Simulation summary

Task: estimate the HSE06-D3(BJ)//r2SCAN+rVV10 with a CCSD(T) cluster correction result for the etch step (*NH)(*O)2SiF + HCl(g) → (*NH)(*O)SiClF + *OH (HCl breaking the Si-O back bond; NH in place of one of the site's O neighbours) on α-cristobalite SiO2(101) with 4.9 single silanols per nm² (1.63 nm² cell) (remark: r2SCAN+rVV10 missed its lab check on barriers).
Answer: activation barrier relative to the adsorbed reactants 1.70 eV, E_TS (relative to separated reactants) 1.35 eV and backward barrier 0.43 eV

Q: What does HSE06 ΔSCF on r2SCAN+rVV10 geometries give for a Cl atom (in Cl3Zr; bonded to Zr; one of 2 alike) of the adsorbed product of the step O-H* + ZrCl4 → O-ZrCl3* + HCl on non-crystalline HfO2 carrying 6.7 OH per nm² of surface (coverage 0.84 × 10¹⁴ cm⁻²) (remark: its lab check passed, but had no case like this; one small patch, and a learned potential made the glass; the product may have lower forms)?
A: The binding energy E_b of the chlorine 2p3/2 level with respect to the vacuum level of the surface without adsorbates (calibrated to one measured line) is 203.09 eV.